We ran PBEsol (on a learned potential's structures, which DFT didn't relax again where its forces were small, with any size correction from that potential's own relaxations) on Ca4P6N12Te (space group I-43m, cubic) (ion: Cu, by: interstitial, directions: 1) and found that its migration barrier for interstitial Cu is 2.45 eV.